Computed values

formula, symmetry, system, method, remark, result
tantalum nitride, "Fm-3m, #225", "freestanding 0.22-nm-thick (100)-oriented thin film, 1 monolayer, 300 K, transport along [001]", PBEsol on rescaled r2SCAN geometries, not checked against measurements, ballistic conductance per width 5.73 G₀/nm; ballistic conductance per cross-sectional area 2.03 ×10¹⁵ S/m²; ratio to the bulk's ballistic conductance per area 1.35; ratio to the bulk's conductivity (at the same constant relaxation time) 0.820; share of the ballistic conductance in the majority spin channel 52 %
wurtzite gallium nitride, -, "molybdenum interstitial defect, charge +1, spin 1/2, about C3v symmetry, nucleus: Ga with 4 N at 1.92 to 2.00 Å and 1 Mo at 2.69 Å, 2.69 Å from the atom with the most spin, mean of 3 alike", DFT-HSE06, -, net spin on the atom (in its Voronoi cell) 0.005 electrons; net p spin on the atom (in its PAW sphere) -0.002 electrons; net d spin on the atom (in its PAW sphere) 0.002 electrons
amorphous In-Ga-O with In:Ga = 2:1, -, "O atom (bonded to 4 Ga; 3.72 Å from the defect) at interstitial H (charge +1; as a hydroxyl; nearest metals Ga at 2.4 Å, Ga at 2.4 Å, Ga at 2.4 Å, In at 2.8 Å and In at 2.9 Å)", LAK on r2SCAN geometries, such values missed their lab check; a learned potential made the glass, quadrupole coupling C_Q of ¹⁷O 1.54 MHz
amorphous InGaZnO4 with a surface OH density of 6.9 nm⁻², -, "band of the torsion of OH bonded to Si (one mode per cell) at the reacting site after the step O-Si(SiCl3)Cl2* + H2O → O-Si(SiCl3)Cl(OH)* + HCl (earlier: Si2Cl6 binds at O-H and loses Cl as HCl; SiCl3 = trichlorosilyl), slab model with a cell area of 1.2 nm²", rev-vdW-DF2, "such values missed their lab check in r2SCAN+rVV10; one small patch, and a learned potential made the glass; the product may have lower forms", harmonic wavenumber 765 cm-1
amorphous In-Ga-Zn-O (In:Ga:Zn = 3:2:1), -, "Ga atom (bonded to 5 O at 1.86 to 2.05 Å), undefected host, quenched structure no. 7", DFT-r2SCAN, "such values missed their lab check; a learned potential made the glass; the sign means little, as η is near 1", quadrupole coupling C_Q of ⁷¹Ga -13.4 MHz; field-gradient asymmetry η 0.90
"HfO2, tetragonal, S.G. P42/nmc, cation sites 12.5% Y and 6.25% Mo", -, "zero stress, one Hf26Y4Mo2O64 special quasirandom structure (SQS)", r2SCAN+rVV10, "not checked against measurements; the tetragonal cell is distorted, and is tetragonal only on average", mean optical permittivity 4.82
outward diffusion of C at the Mo(100) surface, -, "1.3 C atoms/nm², from its most stable site 2.15 to 4.3 Å deep to that up to 2.15 Å deep", r2SCAN+rVV10 + harmonic transition-state theory on rescaled rev-vdW-DF2 geometries and vibrations, the same calculation in rev-vdW-DF2 missed its lab check, log10 of the rate constant in s⁻¹ (200 °C) -3.2; log10 of the rate constant in s⁻¹ (300 °C) -0.4; log10 of the rate constant in s⁻¹ (400 °C) 1.7
amorphous Ga-Zn oxide (Ga:Zn = 1:5), -, "O atom (bonded to 2 Ga and 1 Zn; 3.19 Å from the defect) at an O vacancy (charge +2; the missing O was bonded to 2 Ga and 1 Zn; nearest metals Ga at 2.1 Å, Zn at 2.6 Å, Zn at 3.0 Å, Ga at 3.3 Å and Zn at 3.4 Å)", LAK on r2SCAN geometries, such values missed their lab check; a learned potential made the glass, quadrupole coupling C_Q of ¹⁷O -4.37 MHz
"In at the Mo/β-Si3N4 coincidence phase boundary, (110) plane of Mo against (0001) plane of β-Si3N4", -, "substitutional on Mo (1.1 Å from the interface plane, one solute per 1.05 nm²), 15:2 commensurate cells, misorientation 19.5°, Si3N4 strains 3.6% and 1.5%", DFT-r2SCAN, "not checked against measurements; an idealized interface, with no sites tried inside the Si3N4", segregation energy from a substitutional site in bulk Mo (negative if bound) -0.28 eV
near-interfacial O vacancy in the Al2O3/GaAs(001) heterostructure (As-terminated substrate), -, "a-Al2O3, 4.0 Å from interface 1 = upper As-terminated GaAs(001) surface in contact with Al2O3, 3×Al coordination", DFT-HSE06, one site in one model; a metastable level; not converged with the cell's size; a lower structure may be missing; this method missed its lab check; includes rebonding, mass-weighted displacement ΔQ between the charge states (+2/+1) 9.9 amu^½ Å
baddeleyite (zirconia), -, "zirconium-site silicon paired with zirconium-site strontium, charge -2, C1 symmetry, local vibrational mode: the 3rd highest of 3, mainly a stretch of O-Si", DFT-r2SCAN, "its lab check passed, but had no case like this; the structure may be metastable in r2SCAN", isotope shift of the harmonic wavenumber (³⁰Si in place of ²⁸Si at the defect's Si) -5.4 cm-1; isotope shift of the harmonic wavenumber (¹⁸O in place of ¹⁶O at an O 1.66 Å from the defect's Si) -30.4 cm-1
clean hexagonal La2O3(0001), -, "ordered monolayer of the sulfonic acid C12H26O3S (R-SO3H → RSO3* + H*, R = dodecyl, H* on a surface anion), 2.99 molecules/nm², 2 per cell", r2SCAN+rVV10 on rev-vdW-DF2 geometries, this kind of calculation missed its lab check; such changes were mostly too negative; includes a rearrangement of the surface, "change in work function on coating (the step in the vacuum level, with no band bending) -0.62 eV"